Relaxed structures from a DFT study of interstitial O at the (11-21)[1-100] symmetric tilt grain boundary in hcp Ti; one O atom per 0.25 nm² of boundary, pulled along its normal at 0 K with the lateral lattice held, 36-site bicrystal 5.1 Å across at its narrowest with boundaries 13 Å apart

They can include metastable forms, forms that only their symmetry keeps from distorting, and reference structures, such as a clean host or a free molecule. Many lattices were held, and may come from another functional. Learned potentials proposed many of the starting structures, and made any amorphous part.

A periodic cell (36 Ti atoms), relaxed in r2SCAN with the lattice held, which leaves a tensile stress of 18.6 GPa along z:
36
Lattice="5.0914 0 0 2.5457 4.8714 0 0 0 31.1588" pbc="T T T"
Ti 5.036 4.436 0.15
Ti 3.749 2.131 1.04
Ti 0.485 0.053 2.094
Ti 5.759 3.034 2.819
Ti 2.948 0.986 3.863
Ti 3.497 3.752 4.814
Ti 5.448 1.624 5.589
Ti 6.038 4.339 6.461
Ti 2.943 2.218 7.332
Ti 0.883 0.138 8.207
Ti 5.471 2.913 9.111
Ti 3.461 0.793 9.991
Ti 2.888 3.555 10.781
Ti 0.894 1.456 11.738
Ti 5.715 4.281 12.766
Ti 3.347 2.399 13.502
Ti 5.173 0.317 14.56
Ti 6.437 2.885 15.451
Ti 2.617 0.449 15.723
Ti 3.9 2.751 16.615
Ti 7.166 4.833 17.673
Ti 1.894 1.846 18.402
Ti 4.711 3.892 19.437
Ti 4.161 1.121 20.393
Ti 2.193 3.236 21.177
Ti 1.638 0.498 22.055
Ti 4.708 2.603 22.947
Ti 6.762 4.686 23.818
Ti 2.21 1.928 24.701
Ti 4.182 4.073 25.576
Ti 4.767 1.321 26.354
Ti 6.766 3.424 27.308
Ti 1.941 0.598 28.348
Ti 4.303 2.488 29.076
Ti 2.476 4.568 30.129
Ti 1.218 2.001 31.017

A periodic cell (36 Ti atoms), relaxed in r2SCAN with the lattice held, which leaves a tensile stress of 17.1 GPa along z:
36
Lattice="5.0914 0 0 2.5457 4.8714 0 0 0 31.9126" pbc="T T T"
Ti 4.947 4.327 0.262
Ti 3.948 1.865 1.108
Ti 3.078 4.703 2.365
Ti 5.529 3.059 3.219
Ti 3.556 0.972 4.098
Ti 3.043 3.814 5.102
Ti 5.52 1.95 6.115
Ti 6.077 4.723 6.989
Ti 2.863 2.508 7.845
Ti 1.034 0.283 8.609
Ti 5.387 2.927 9.364
Ti 3.561 0.703 10.202
Ti 2.978 3.445 10.999
Ti 0.873 1.376 11.821
Ti 5.657 4.239 12.885
Ti 3.493 2.211 13.73
Ti 0.294 0.07 14.474
Ti 6.25 2.68 15.374
Ti 2.89 0.442 15.954
Ti 3.691 3.028 16.839
Ti 7.045 4.863 18.313
Ti 2.221 1.729 19.003
Ti 4.167 3.858 19.945
Ti 4.246 0.881 21.046
Ti 2.211 2.948 21.896
Ti 1.546 0.29 22.752
Ti 4.85 2.563 23.514
Ti 6.632 4.831 24.259
Ti 2.25 2.203 25.064
Ti 4.227 4.347 25.951
Ti 4.258 1.368 26.983
Ti 2.192 3.442 27.875
Ti 1.724 0.624 28.78
Ti 4.207 2.512 29.815
Ti 7.421 4.655 30.684
Ti 1.465 2.046 31.493

A periodic cell (36 Ti atoms), relaxed in r2SCAN with the lattice held, which leaves a tensile stress of 18.1 GPa along z:
36
Lattice="5.0914 0 0 2.5457 4.8714 0 0 0 32.6664" pbc="T T T"
Ti 4.86 4.237 0.222
Ti 3.979 1.723 1.102
Ti 3.109 4.628 2.496
Ti 5.483 2.992 3.317
Ti 3.561 0.899 4.208
Ti 3.056 3.756 5.226
Ti 5.525 1.902 6.244
Ti 6.077 4.683 7.154
Ti 2.891 2.492 8.019
Ti 1.019 0.29 8.811
Ti 5.406 2.949 9.6
Ti 3.552 0.741 10.448
Ti 2.99 3.488 11.261
Ti 0.85 1.433 12.103
Ti 5.689 4.311 13.185
Ti 3.504 2.282 14.06
Ti 0.319 0.136 14.797
Ti 6.238 2.754 15.699
Ti 2.937 0.518 16.293
Ti 3.674 3.133 17.232
Ti 4.479 0.072 18.786
Ti 2.237 1.805 19.507
Ti 4.13 3.936 20.46
Ti 4.269 0.923 21.532
Ti 2.203 2.972 22.44
Ti 1.549 0.303 23.309
Ti 4.833 2.56 24.088
Ti 6.628 4.824 24.86
Ti 2.238 2.185 25.665
Ti 4.224 4.323 26.576
Ti 4.228 1.323 27.624
Ti 2.187 3.398 28.512
Ti 1.694 0.581 29.439
Ti 4.189 2.466 30.498
Ti 7.379 4.605 31.347
Ti 1.472 1.975 32.175

A periodic cell (36 Ti atoms), relaxed in r2SCAN with the lattice held, which leaves a tensile stress of 18.6 GPa along z:
36
Lattice="5.0914 0 0 2.5457 4.8714 0 0 0 33.4203" pbc="T T T"
Ti 4.706 4.05 0.145
Ti 3.944 1.466 1.096
Ti 3.207 4.584 2.641
Ti 5.43 2.852 3.316
Ti 3.566 0.721 4.355
Ti 3.504 3.767 5.403
Ti 5.532 1.741 6.316
Ti 6.09 4.512 7.226
Ti 3.076 2.433 8.104
Ti 0.971 0.369 9.036
Ti 5.527 3.127 9.902
Ti 3.609 0.957 10.736
Ti 3.006 3.673 11.572
Ti 0.92 1.594 12.395
Ti 5.726 4.471 13.473
Ti 3.532 2.433 14.381
Ti 0.359 0.279 15.085
Ti 6.243 2.889 16.007
Ti 2.997 0.652 16.582
Ti 3.647 3.311 17.575
Ti 4.442 0.2 19.25
Ti 2.231 1.934 20.002
Ti 4.077 4.056 20.969
Ti 4.265 1.014 21.993
Ti 2.153 3.031 22.964
Ti 1.53 0.326 23.853
Ti 4.767 2.548 24.659
Ti 6.603 4.784 25.476
Ti 2.19 2.121 26.281
Ti 4.201 4.239 27.229
Ti 4.152 1.206 28.285
Ti 2.138 3.28 29.157
Ti 1.649 0.437 30.132
Ti 4.096 2.322 31.197
Ti 7.28 4.459 32.006
Ti 1.407 1.811 32.887

A periodic cell (36 Ti atoms), relaxed in r2SCAN with the lattice held, which leaves a tensile stress of 17.6 GPa along z:
36
Lattice="5.0914 0 0 2.5457 4.8714 0 0 0 31.5357" pbc="T T T"
Ti 5.23 4.46 0.518
Ti 3.506 2.217 1.385
Ti 0.311 0.077 2.198
Ti 5.515 3.051 3.239
Ti 3.438 1.024 4.202
Ti 2.934 3.823 5.053
Ti 5.5 1.954 6.104
Ti 6.056 4.704 7.04
Ti 2.862 2.494 7.83
Ti 1.001 0.288 8.623
Ti 5.373 2.936 9.447
Ti 3.474 0.754 10.29
Ti 2.876 3.491 11.029
Ti 0.922 1.35 11.98
Ti 5.684 4.165 12.99
Ti 3.345 2.275 13.694
Ti 5.165 0.196 14.75
Ti 6.439 2.766 15.638
Ti 2.617 0.328 15.881
Ti 3.898 2.627 16.758
Ti 7.183 4.716 17.811
Ti 1.869 1.736 18.528
Ti 4.767 3.788 19.511
Ti 4.161 1.071 20.47
Ti 2.212 3.2 21.209
Ti 1.618 0.486 22.049
Ti 4.804 2.653 22.933
Ti 6.72 4.811 23.741
Ti 2.262 2.13 24.548
Ti 4.188 4.304 25.424
Ti 4.686 1.479 26.312
Ti 2.238 3.349 27.392
Ti 1.625 0.607 28.362
Ti 4.44 2.337 29.059
Ti 2.653 4.17 30.493
Ti 0.963 1.84 31.398

A periodic cell (36 Ti atoms), relaxed in r2SCAN with the lattice held, which leaves a tensile stress of 18.7 GPa along z:
36
Lattice="5.0914 0 0 2.5457 4.8714 0 0 0 31.3472" pbc="T T T"
Ti 5.037 4.41 0.184
Ti 3.733 2.102 1.075
Ti 0.479 0.028 2.115
Ti 5.747 3.001 2.85
Ti 2.979 0.954 3.909
Ti 3.496 3.739 4.856
Ti 5.451 1.614 5.644
Ti 6.045 4.328 6.518
Ti 2.957 2.212 7.384
Ti 0.881 0.14 8.273
Ti 5.488 2.926 9.191
Ti 3.461 0.819 10.069
Ti 2.895 3.585 10.867
Ti 0.896 1.49 11.833
Ti 5.724 4.321 12.855
Ti 3.356 2.435 13.597
Ti 5.177 0.351 14.656
Ti 6.438 2.919 15.543
Ti 2.619 0.482 15.825
Ti 3.905 2.786 16.72
Ti 7.169 4.867 17.773
Ti 1.9 1.882 18.511
Ti 4.701 3.925 19.549
Ti 4.162 1.149 20.505
Ti 2.192 3.263 21.301
Ti 1.643 0.518 22.178
Ti 4.697 2.615 23.074
Ti 6.767 4.689 23.962
Ti 2.199 1.924 24.848
Ti 4.18 4.06 25.72
Ti 4.758 1.305 26.516
Ti 6.781 3.392 27.474
Ti 1.928 0.561 28.51
Ti 4.286 2.459 29.252
Ti 2.46 4.541 30.292
Ti 1.22 1.976 31.171

A periodic cell (36 Ti atoms), relaxed in PBEsol with the lattice held, which leaves a tensile stress of 0.1 GPa along z:
36
Lattice="5.0243 0 0 2.5122 4.8072 0 0 0 24.7968" pbc="T T T"
Ti 2.467 0.409 0.246
Ti 3.684 2.96 0.942
Ti 5.278 0.889 1.775
Ti 6.005 3.641 2.395
Ti 2.677 1.477 3.115
Ti 3.589 4.038 3.816
Ti 5.212 1.847 4.452
Ti 6.089 4.447 5.137
Ti 2.746 2.27 5.867
Ti 1.022 0.131 6.529
Ti 5.214 2.76 7.258
Ti 3.579 0.554 7.941
Ti 2.691 3.171 8.58
Ti 1.09 0.925 9.283
Ti 5.298 3.571 9.999
Ti 3.52 1.511 10.622
Ti 2.595 4.242 11.454
Ti 1.302 1.984 12.144
Ti 5.069 4.386 12.647
Ti 3.856 1.833 13.343
Ti 2.263 3.907 14.173
Ti 1.525 1.163 14.793
Ti 4.859 3.329 15.513
Ti 3.949 0.765 16.21
Ti 2.323 2.953 16.852
Ti 1.448 0.353 17.538
Ti 4.791 2.529 18.264
Ti 6.511 4.67 18.926
Ti 2.322 2.042 19.658
Ti 3.958 4.248 20.339
Ti 4.845 1.631 20.977
Ti 6.446 3.877 21.682
Ti 2.236 1.231 22.398
Ti 4.018 3.29 23.018
Ti 4.94 0.557 23.854
Ti 6.235 2.813 24.547

A periodic cell (36 Ti atoms), relaxed in PBEsol with the lattice held, which leaves a tensile stress of 4.7 GPa along z:
36
Lattice="5.0243 0 0 2.5122 4.8072 0 0 0 25.5407" pbc="T T T"
Ti 2.474 0.367 0.214
Ti 3.697 2.918 0.952
Ti 5.326 0.847 1.827
Ti 5.955 3.651 2.472
Ti 2.686 1.496 3.215
Ti 3.569 4.05 3.972
Ti 5.224 1.848 4.569
Ti 6.07 4.441 5.29
Ti 2.77 2.257 6.042
Ti 0.981 0.149 6.725
Ti 5.216 2.77 7.479
Ti 3.549 0.556 8.197
Ti 2.693 3.162 8.796
Ti 1.065 0.908 9.554
Ti 5.332 3.56 10.297
Ti 3.452 1.552 10.939
Ti 2.568 4.285 11.815
Ti 1.277 2.03 12.554
Ti 5.047 4.435 12.982
Ti 3.824 1.884 13.723
Ti 2.192 3.954 14.597
Ti 1.566 1.149 15.24
Ti 4.835 3.304 15.987
Ti 3.951 0.751 16.745
Ti 2.296 2.954 17.337
Ti 1.448 0.362 18.061
Ti 4.748 2.547 18.815
Ti 6.541 4.654 19.494
Ti 2.306 2.032 20.25
Ti 3.97 4.247 20.972
Ti 4.828 1.641 21.565
Ti 6.454 3.897 22.323
Ti 2.189 1.246 23.07
Ti 4.072 3.251 23.711
Ti 4.952 0.516 24.585
Ti 6.243 2.771 25.328

A periodic cell (36 Ti atoms), relaxed in PBEsol with the lattice held, which leaves a tensile stress of 8.3 GPa along z:
36
Lattice="5.0243 0 0 2.5122 4.8072 0 0 0 26.2846" pbc="T T T"
Ti 2.5 0.3 0.186
Ti 3.722 2.851 0.965
Ti 5.391 0.78 1.877
Ti 5.924 3.627 2.541
Ti 2.717 1.49 3.317
Ti 3.563 4.04 4.123
Ti 5.252 1.831 4.689
Ti 6.063 4.419 5.443
Ti 2.806 2.235 6.22
Ti 0.947 0.157 6.926
Ti 5.227 2.782 7.702
Ti 3.527 0.561 8.457
Ti 2.702 3.159 9.022
Ti 1.038 0.899 9.827
Ti 5.365 3.568 10.603
Ti 3.386 1.607 11.268
Ti 2.542 4.345 12.178
Ti 1.254 2.09 12.96
Ti 5.022 4.493 13.327
Ti 3.797 1.941 14.107
Ti 2.131 4.012 15.02
Ti 1.595 1.166 15.683
Ti 4.804 3.303 16.458
Ti 3.955 0.756 17.265
Ti 2.268 2.965 17.831
Ti 1.456 0.377 18.583
Ti 4.715 2.562 19.361
Ti 6.573 4.641 20.068
Ti 2.292 2.016 20.842
Ti 3.994 4.237 21.6
Ti 4.817 1.639 22.165
Ti 6.484 3.896 22.969
Ti 2.155 1.227 23.746
Ti 4.135 3.186 24.411
Ti 4.978 0.447 25.321
Ti 6.267 2.703 26.102

A periodic cell (36 Ti atoms), relaxed in PBEsol with the lattice held, which leaves a tensile stress of 11.2 GPa along z:
36
Lattice="5.0243 0 0 2.5122 4.8072 0 0 0 27.0285" pbc="T T T"
Ti 2.496 0.23 0.167
Ti 3.719 2.779 0.971
Ti 0.396 0.714 1.918
Ti 5.885 3.576 2.591
Ti 2.738 1.459 3.406
Ti 3.54 4.013 4.24
Ti 5.272 1.815 4.816
Ti 6.039 4.401 5.592
Ti 2.828 2.232 6.391
Ti 0.923 0.156 7.118
Ti 5.245 2.792 7.922
Ti 3.502 0.571 8.694
Ti 2.72 3.179 9.267
Ti 1.013 0.923 10.104
Ti 5.402 3.615 10.918
Ti 3.353 1.671 11.589
Ti 2.542 4.414 12.54
Ti 1.254 2.157 13.343
Ti 5.023 4.56 13.682
Ti 3.798 2.01 14.484
Ti 7.123 4.074 15.434
Ti 1.633 1.212 16.105
Ti 4.782 3.327 16.919
Ti 3.977 0.775 17.755
Ti 2.246 2.974 18.329
Ti 1.477 0.387 19.102
Ti 4.692 2.558 19.905
Ti 6.597 4.633 20.63
Ti 2.271 1.995 21.431
Ti 4.015 4.216 22.206
Ti 4.796 1.607 22.781
Ti 6.505 3.861 23.614
Ti 2.117 1.17 24.43
Ti 4.164 3.117 25.102
Ti 4.975 0.375 26.05
Ti 6.264 2.633 26.853

A periodic cell (36 Ti atoms), relaxed in PBEsol with the lattice held, which leaves a tensile stress of 13.4 GPa along z:
36
Lattice="5.0243 0 0 2.5122 4.8072 0 0 0 27.7724" pbc="T T T"
Ti 2.491 0.125 0.155
Ti 3.714 2.674 0.976
Ti 0.42 0.615 1.957
Ti 5.848 3.488 2.635
Ti 2.761 1.398 3.485
Ti 3.52 3.963 4.345
Ti 5.294 1.786 4.946
Ti 6.016 4.379 5.741
Ti 2.851 2.234 6.564
Ti 0.905 0.161 7.312
Ti 5.27 2.819 8.137
Ti 3.484 0.606 8.927
Ti 2.743 3.233 9.529
Ti 0.992 0.99 10.39
Ti 5.441 3.708 11.239
Ti 3.335 1.772 11.917
Ti 2.553 4.521 12.899
Ti 1.264 2.262 13.718
Ti 5.033 4.666 14.041
Ti 3.809 2.117 14.861
Ti 7.103 4.175 15.843
Ti 1.673 1.303 16.52
Ti 4.762 3.393 17.372
Ti 4 0.828 18.23
Ti 2.229 3.007 18.829
Ti 1.504 0.414 19.626
Ti 4.669 2.557 20.448
Ti 6.617 4.629 21.197
Ti 2.251 1.97 22.024
Ti 4.039 4.185 22.815
Ti 4.778 1.555 23.413
Ti 6.529 3.799 24.277
Ti 2.079 1.08 25.127
Ti 4.187 3.015 25.804
Ti 4.971 0.268 26.787
Ti 6.259 2.528 27.606

A periodic cell (36 Ti atoms), relaxed in PBEsol with the lattice held, which leaves a tensile stress of 15.2 GPa along z:
36
Lattice="5.0243 0 0 2.5122 4.8072 0 0 0 28.5163" pbc="T T T"
Ti 2.477 0.036 0.15
Ti 3.699 2.579 0.987
Ti 0.426 0.524 1.993
Ti 5.813 3.397 2.673
Ti 2.777 1.325 3.561
Ti 3.499 3.91 4.442
Ti 5.312 1.751 5.075
Ti 5.996 4.359 5.893
Ti 2.864 2.229 6.734
Ti 0.894 0.152 7.503
Ti 5.3 2.83 8.345
Ti 3.47 0.631 9.161
Ti 2.772 3.28 9.797
Ti 0.982 1.059 10.676
Ti 5.481 3.792 11.561
Ti 3.336 1.857 12.246
Ti 2.572 4.605 13.248
Ti 1.279 2.343 14.08
Ti 5.047 4.746 14.412
Ti 3.828 2.202 15.245
Ti 7.102 4.257 16.249
Ti 1.712 1.386 16.932
Ti 4.749 3.459 17.818
Ti 4.027 0.874 18.699
Ti 2.214 3.032 19.33
Ti 1.529 0.427 20.148
Ti 4.659 2.554 20.989
Ti 6.631 4.631 21.758
Ti 2.226 1.953 22.6
Ti 4.053 4.154 23.417
Ti 4.753 1.505 24.05
Ti 6.544 3.729 24.932
Ti 2.04 0.993 25.818
Ti 4.193 2.925 26.503
Ti 4.954 0.175 27.507
Ti 6.247 2.439 28.341

A periodic cell (36 Ti atoms), relaxed in PBEsol with the lattice held, which leaves a tensile stress of 16.6 GPa along z:
36
Lattice="5.0243 0 0 2.5122 4.8072 0 0 0 29.2602" pbc="T T T"
Ti 4.99 4.71 0.174
Ti 3.687 2.442 1.018
Ti 0.431 0.386 2.026
Ti 5.793 3.257 2.715
Ti 2.808 1.196 3.642
Ti 3.48 3.82 4.534
Ti 5.335 1.685 5.21
Ti 5.976 4.322 6.047
Ti 2.882 2.215 6.901
Ti 0.883 0.148 7.697
Ti 5.331 2.852 8.555
Ti 3.453 0.686 9.393
Ti 2.795 3.359 10.071
Ti 0.954 1.176 10.966
Ti 5.509 3.924 11.885
Ti 3.325 1.994 12.583
Ti 2.578 4.742 13.592
Ti 6.298 2.476 14.431
Ti 2.53 0.073 14.801
Ti 3.832 2.34 15.646
Ti 7.09 4.396 16.653
Ti 1.73 1.525 17.345
Ti 4.714 3.586 18.27
Ti 4.043 0.961 19.163
Ti 2.185 3.093 19.841
Ti 1.55 0.452 20.681
Ti 4.643 2.556 21.536
Ti 6.635 4.627 22.331
Ti 2.194 1.927 23.186
Ti 4.07 4.095 24.023
Ti 4.725 1.42 24.702
Ti 6.568 3.603 25.599
Ti 2.013 0.853 26.517
Ti 4.192 2.786 27.215
Ti 4.94 0.039 28.222
Ti 1.222 2.306 29.059

A periodic cell (36 Ti atoms), relaxed in PBEsol with the lattice held, which leaves a tensile stress of 17.6 GPa along z:
36
Lattice="5.0243 0 0 2.5122 4.8072 0 0 0 30.0041" pbc="T T T"
Ti 4.987 4.593 0.233
Ti 3.644 2.329 1.076
Ti 0.409 0.271 2.063
Ti 5.756 3.128 2.784
Ti 2.83 1.083 3.734
Ti 3.444 3.758 4.636
Ti 5.344 1.646 5.367
Ti 5.94 4.315 6.216
Ti 2.87 2.22 7.075
Ti 0.875 0.15 7.898
Ti 5.346 2.863 8.764
Ti 3.422 0.731 9.613
Ti 2.813 3.429 10.345
Ti 0.917 1.293 11.25
Ti 5.527 4.056 12.197
Ti 3.34 2.106 12.915
Ti 0.098 0.047 13.91
Ti 6.3 2.587 14.748
Ti 2.531 0.181 15.232
Ti 3.871 2.447 16.077
Ti 7.107 4.502 17.067
Ti 1.758 1.646 17.784
Ti 4.69 3.692 18.736
Ti 4.071 1.021 19.637
Ti 2.174 3.135 20.365
Ti 1.578 0.464 21.213
Ti 4.646 2.559 22.075
Ti 6.643 4.624 22.899
Ti 2.17 1.912 23.765
Ti 4.09 4.044 24.609
Ti 4.702 1.349 25.344
Ti 6.599 3.481 26.245
Ti 1.991 0.72 27.193
Ti 4.174 2.672 27.915
Ti 7.415 4.732 28.903
Ti 1.218 2.188 29.744

A periodic cell (36 Ti atoms), relaxed in PBEsol with the lattice held, which leaves a tensile stress of 18.4 GPa along z:
36
Lattice="5.0243 0 0 2.5122 4.8072 0 0 0 30.748" pbc="T T T"
Ti 5 4.483 0.278
Ti 3.616 2.226 1.132
Ti 0.406 0.17 2.103
Ti 5.732 3.021 2.866
Ti 2.863 0.987 3.831
Ti 3.428 3.698 4.738
Ti 5.354 1.596 5.518
Ti 5.914 4.295 6.371
Ti 2.878 2.211 7.241
Ti 0.863 0.151 8.1
Ti 5.362 2.875 8.973
Ti 3.407 0.768 9.824
Ti 2.824 3.477 10.604
Ti 0.877 1.383 11.517
Ti 5.554 4.159 12.482
Ti 3.334 2.206 13.241
Ti 0.123 0.153 14.216
Ti 6.286 2.7 15.071
Ti 2.516 0.296 15.65
Ti 3.894 2.555 16.506
Ti 7.104 4.607 17.477
Ti 1.787 1.753 18.24
Ti 4.649 3.785 19.208
Ti 4.085 1.071 20.116
Ti 2.16 3.171 20.896
Ti 1.598 0.475 21.748
Ti 4.639 2.559 22.617
Ti 6.651 4.619 23.478
Ti 2.149 1.893 24.349
Ti 4.105 3.998 25.204
Ti 4.687 1.289 25.984
Ti 6.632 3.387 26.893
Ti 1.967 0.613 27.857
Ti 4.179 2.57 28.616
Ti 7.391 4.624 29.591
Ti 1.225 2.077 30.446

A periodic cell (36 Ti atoms), relaxed in PBEsol with the lattice held, which leaves a tensile stress of 17.6 GPa along z:
36
Lattice="5.0243 0 0 2.5122 4.8072 0 0 0 31.4919" pbc="T T T"
Ti 5.081 4.424 0.569
Ti 3.4 2.215 1.439
Ti 0.223 0.075 2.204
Ti 5.668 2.862 3.054
Ti 2.745 0.835 4.004
Ti 3.281 3.546 4.841
Ti 5.187 1.42 5.629
Ti 5.801 4.095 6.439
Ti 2.728 1.993 7.32
Ti 3.235 4.732 8.149
Ti 5.191 2.625 8.968
Ti 3.285 0.49 9.881
Ti 2.745 3.249 10.643
Ti 5.332 1.403 11.704
Ti 5.9 4.121 12.745
Ti 3.08 2.332 13.329
Ti 4.94 0.673 14.792
Ti 1.621 2.94 15.738
Ti 2.429 0.349 16.315
Ti 4.107 2.556 17.178
Ti 7.29 4.7 17.947
Ti 1.838 1.916 18.795
Ti 4.762 3.944 19.741
Ti 4.228 1.234 20.584
Ti 2.32 3.359 21.368
Ti 1.705 0.684 22.18
Ti 4.782 2.79 23.063
Ti 4.274 0.052 23.887
Ti 2.317 2.158 24.708
Ti 4.226 4.293 25.625
Ti 4.762 1.529 26.387
Ti 2.18 3.371 27.448
Ti 1.609 0.651 28.491
Ti 4.431 2.441 29.074
Ti 2.575 4.091 30.543
Ti 5.883 1.83 31.489

A periodic cell (36 Ti atoms), relaxed in PBEsol with the lattice held, which leaves a tensile stress of 18.4 GPa along z:
36
Lattice="5.0243 0 0 2.5122 4.8072 0 0 0 32.2358" pbc="T T T"
Ti 5.845 1.712 0.009
Ti 5.094 4.316 0.604
Ti 3.38 2.115 1.494
Ti 2.745 4.789 2.244
Ti 5.661 2.768 3.119
Ti 2.765 0.75 4.097
Ti 3.274 3.476 4.931
Ti 5.195 1.359 5.745
Ti 5.79 4.046 6.572
Ti 2.76 1.964 7.464
Ti 3.209 4.731 8.33
Ti 5.216 2.656 9.18
Ti 3.288 0.553 10.102
Ti 2.764 3.337 10.923
Ti 5.293 1.522 11.973
Ti 5.915 4.24 13.021
Ti 3.08 2.48 13.627
Ti 4.913 0.83 15.164
Ti 1.667 3.058 16.132
Ti 2.415 0.454 16.726
Ti 4.132 2.651 17.614
Ti 7.281 4.788 18.368
Ti 1.853 2.002 19.243
Ti 4.744 4.019 20.215
Ti 4.236 1.292 21.052
Ti 2.315 3.41 21.869
Ti 1.722 0.72 22.691
Ti 4.752 2.801 23.587
Ti 4.3 0.034 24.453
Ti 2.294 2.108 25.299
Ti 4.22 4.212 26.222
Ti 4.746 1.432 27.04
Ti 2.213 3.245 28.09
Ti 1.592 0.528 29.142
Ti 4.428 2.293 29.746
Ti 2.595 3.941 31.283

A periodic cell (36 Ti atoms), relaxed in PBEsol with the lattice held, which leaves a tensile stress of 19.0 GPa along z:
36
Lattice="5.0243 0 0 2.5122 4.8072 0 0 0 32.9797" pbc="T T T"
Ti 5.807 1.611 0.034
Ti 5.123 4.229 0.635
Ti 3.372 2.032 1.556
Ti 2.775 4.72 2.288
Ti 5.655 2.704 3.183
Ti 2.794 0.707 4.195
Ti 3.279 3.448 5.028
Ti 5.206 1.341 5.855
Ti 5.797 4.034 6.701
Ti 2.807 1.973 7.6
Ti 3.165 4.774 8.506
Ti 5.248 2.737 9.386
Ti 3.304 0.669 10.317
Ti 2.795 3.47 11.196
Ti 5.271 1.681 12.22
Ti 5.934 4.396 13.259
Ti 3.094 2.667 13.909
Ti 4.871 0.99 15.556
Ti 1.715 3.16 16.539
Ti 2.385 0.54 17.148
Ti 4.145 2.726 18.068
Ti 4.735 0.038 18.806
Ti 1.853 2.054 19.698
Ti 4.719 4.054 20.708
Ti 4.23 1.315 21.539
Ti 2.305 3.426 22.364
Ti 1.711 0.734 23.208
Ti 4.706 2.797 24.104
Ti 6.85 4.804 25.005
Ti 2.265 2.038 25.883
Ti 4.208 4.109 26.812
Ti 4.719 1.309 27.686
Ti 2.241 3.102 28.715
Ti 1.581 0.387 29.755
Ti 4.422 2.12 30.401
Ti 2.64 3.791 32.034

A periodic cell (36 Ti atoms), relaxed in PBEsol with the lattice held, which leaves a tensile stress of 18.9 GPa along z:
36
Lattice="5.0243 0 0 2.5122 4.8072 0 0 0 33.1657" pbc="T T T"
Ti 5.754 1.631 0.086
Ti 5.108 4.251 0.67
Ti 3.349 2.044 1.623
Ti 2.771 4.731 2.307
Ti 5.644 2.716 3.212
Ti 2.782 0.721 4.26
Ti 3.264 3.461 5.067
Ti 5.184 1.349 5.889
Ti 5.8 4.027 6.737
Ti 2.799 1.96 7.618
Ti 3.145 4.764 8.523
Ti 5.24 2.735 9.41
Ti 3.296 0.67 10.351
Ti 2.79 3.47 11.22
Ti 5.274 1.693 12.223
Ti 5.94 4.401 13.261
Ti 3.075 2.651 13.92
Ti 4.829 1.034 15.751
Ti 1.771 3.133 16.704
Ti 2.398 0.51 17.285
Ti 4.164 2.72 18.246
Ti 4.735 0.032 18.92
Ti 1.864 2.048 19.825
Ti 4.735 4.048 20.874
Ti 4.247 1.31 21.678
Ti 2.33 3.426 22.496
Ti 1.711 0.753 23.342
Ti 4.713 2.821 24.223
Ti 4.373 0.018 25.128
Ti 2.274 2.046 26.014
Ti 4.217 4.112 26.956
Ti 4.726 1.312 27.823
Ti 2.241 3.092 28.833
Ti 1.574 0.383 29.877
Ti 4.435 2.131 30.526
Ti 2.663 3.754 32.29

A periodic cell (36 Ti atoms), relaxed in RPBE with the lattice held, which leaves a tensile stress of 0.1 GPa along z:
36
Lattice="5.1392 0 0 2.5696 4.9171 0 0 0 25.3639" pbc="T T T"
Ti 2.517 0.448 0.265
Ti 3.772 3.055 0.978
Ti 5.385 0.932 1.814
Ti 6.154 3.717 2.455
Ti 2.74 1.501 3.184
Ti 3.665 4.128 3.899
Ti 5.336 1.891 4.562
Ti 6.223 4.557 5.263
Ti 2.798 2.324 6.002
Ti 1.055 0.119 6.685
Ti 5.34 2.805 7.422
Ti 3.657 0.554 8.124
Ti 2.759 3.235 8.79
Ti 1.115 0.947 9.502
Ti 5.406 3.645 10.232
Ti 3.611 1.51 10.873
Ti 2.656 4.3 11.706
Ti 1.335 1.995 12.42
Ti 5.19 4.455 12.948
Ti 3.937 1.847 13.66
Ti 2.323 3.972 14.496
Ti 1.552 1.188 15.136
Ti 4.967 3.403 15.867
Ti 4.041 0.776 16.58
Ti 2.37 3.013 17.244
Ti 1.482 0.347 17.944
Ti 4.907 2.579 18.684
Ti 6.651 4.784 19.366
Ti 2.364 2.098 20.103
Ti 4.048 4.35 20.806
Ti 4.946 1.669 21.473
Ti 6.591 3.958 22.184
Ti 2.301 1.261 22.914
Ti 4.097 3.396 23.555
Ti 5.05 0.606 24.388
Ti 6.372 2.909 25.103

A periodic cell (36 Ti atoms), relaxed in RPBE with the lattice held, which leaves a tensile stress of 4.2 GPa along z:
36
Lattice="5.1392 0 0 2.5696 4.9171 0 0 0 26.1248" pbc="T T T"
Ti 2.531 0.383 0.228
Ti 3.792 2.995 0.986
Ti 5.448 0.877 1.868
Ti 6.111 3.72 2.528
Ti 2.758 1.512 3.291
Ti 3.654 4.131 4.057
Ti 5.355 1.882 4.679
Ti 6.214 4.541 5.417
Ti 2.834 2.306 6.183
Ti 1.014 0.136 6.882
Ti 5.344 2.819 7.646
Ti 3.633 0.561 8.388
Ti 2.764 3.228 9.006
Ti 1.09 0.93 9.774
Ti 5.447 3.64 10.537
Ti 3.535 1.568 11.198
Ti 2.622 4.369 12.082
Ti 1.315 2.064 12.842
Ti 5.17 4.523 13.286
Ti 3.908 1.911 14.048
Ti 2.248 4.027 14.932
Ti 1.593 1.18 15.592
Ti 4.945 3.388 16.357
Ti 4.048 0.769 17.124
Ti 2.349 3.019 17.742
Ti 1.488 0.362 18.483
Ti 4.867 2.595 19.248
Ti 6.688 4.764 19.947
Ti 2.36 2.082 20.713
Ti 4.068 4.342 21.452
Ti 4.938 1.673 22.07
Ti 6.612 3.971 22.838
Ti 2.255 1.262 23.602
Ti 4.165 3.335 24.261
Ti 5.077 0.535 25.144
Ti 6.385 2.841 25.904
